Simulation summary

Q: What does r2SCAN+D4 give for wurtzite AlN (ε<sub>biax</sub> = +3% in the (0001) plane)?
A: The energy relative to the unstrained cell is 26.54 meV/atom and the mean in-plane stress, positive in tension is 13.04 GPa.

Q: What does PET-OMAD-S (machine-learned potential) give for TiSi<sub>3</sub>O<sub>8</sub> (space group Cmmm, orthorhombic) (ε<sub>biax</sub> = -0.8% in the (100) plane)?
A: The energy relative to the unstrained cell is 2.274 meV/atom and the mean in-plane stress, positive in tension is -5.476 GPa.

Q: What does PET-OMat-S (machine-learned potential) give for TaNb3As2P2 (space group Cm) (+2% biaxial strain in the (001) plane)?
A: The energy relative to the unstrained cell is 11.09 meV/atom and the mean in-plane stress, positive in tension is 5.055 GPa.

Q: What does PBE+D3 give for ordered Mg<sub>0.5</sub>Zn<sub>0.5</sub>O (space group Cmmm, orthorhombic) (ε<sub>biax</sub> = -1.6% in the (001) plane)?
A: The energy relative to the unstrained cell is 2.316 meV/atom and the mean in-plane stress, positive in tension is -1.678 GPa.

Q: What does MACE-MPA-0 (machine-learned potential) give for Zr<sub>3</sub>Si<sub>3</sub>N<sub>8</sub> (space group R3, rhombohedral) (-4.5% (0001) biaxial strain, out-of-plane dimension fixed)?
A: The energy relative to the unstrained cell is 54.80 meV/atom and the mean in-plane stress, positive in tension is -18.94 GPa.

Q: What does PBE give for ordered GaSb<sub>0.5</sub>As<sub>0.5</sub> (space group Pmm2, orthorhombic) (ε<sub>biax</sub> = +2% in the (001) plane)?
A: The energy relative to the unstrained cell is 5.397 meV/atom and the mean in-plane stress, positive in tension is 1.657 GPa.

Task: estimate the PET-OMat-S (machine-learned potential) result for Ba2YTaO6 (space group Fm-3m) (+1% uniaxial strain along [110]).
Answer: energy relative to the unstrained cell 0.906 meV/atom and uniaxial stress, positive in tension 1.873 GPa

Task: estimate the PBEsol result for In<sub>5</sub>GaNAs<sub>5</sub> (space group Cm, monoclinic) (ε = +1.5% along [001], all other strain components zero).
Answer: energy relative to the unstrained cell 1.433 meV/atom and uniaxial stress, positive in tension 1.319 GPa